First-principles data

ZB gallium(III) arsenide, platinum substituting for gallium (PtGa), charge state +1, free-carrier scattering neglected, defect concentration 1 × 10²⁰ cm⁻³ / PBEsol (partly with r²SCAN force constants) + T-matrix and Boltzmann transport (remark: the same calculation in r2SCAN missed its lab check on dopants that give free carriers; the defect's scattering is probably a little low; rough, as its electronic state depends on the k-points; the force constants are rough; sensitive to a small gap between the defect's levels) / average inverse phonon lifetime due to defects at 0.5 THz 0.96 ns⁻¹ / average inverse phonon lifetime due to defects at 1 THz 91 ns⁻¹ / average inverse phonon lifetime due to defects at 1.5 THz 96 ns⁻¹ / average inverse phonon lifetime due to defects at 2 THz 75 ns⁻¹ / average inverse phonon lifetime due to defects at 3 THz 54 ns⁻¹ / average inverse phonon lifetime due to defects at 4 THz 68 ns⁻¹
wurtzite indium(III) nitride, zirconium substituting for indium (ZrIn), charge state +1, free-carrier scattering neglected, defect concentration 1 × 10²⁰ cm⁻³ / PBEsol (partly with r²SCAN force constants) + T-matrix and Boltzmann transport (remark: the same calculation in r2SCAN missed its lab check on dopants that give free carriers; the defect's scattering is probably a little low; the host's gap nearly or wholly closes in this functional) / average inverse phonon lifetime due to defects at 0.5 THz 0.0075 ns⁻¹ / average inverse phonon lifetime due to defects at 1 THz 0.12 ns⁻¹ / average inverse phonon lifetime due to defects at 1.5 THz 0.59 ns⁻¹ / average inverse phonon lifetime due to defects at 2 THz 1.9 ns⁻¹ / average inverse phonon lifetime due to defects at 3 THz 12 ns⁻¹ / average inverse phonon lifetime due to defects at 4 THz 34 ns⁻¹
ZB indium(III) arsenide, gadolinium substituting for indium (GdIn), defect conc. 1E20/cm³, charge 0 / r²SCAN + T-matrix and Boltzmann transport (remark: this method missed its lab check; the host's gap nearly or wholly closes in this functional) / average inverse phonon lifetime due to defects at 0.5 THz 0.31 ns⁻¹ / average inverse phonon lifetime due to defects at 1 THz 18 ns⁻¹ / average inverse phonon lifetime due to defects at 1.5 THz 63 ns⁻¹ / average inverse phonon lifetime due to defects at 2 THz 27 ns⁻¹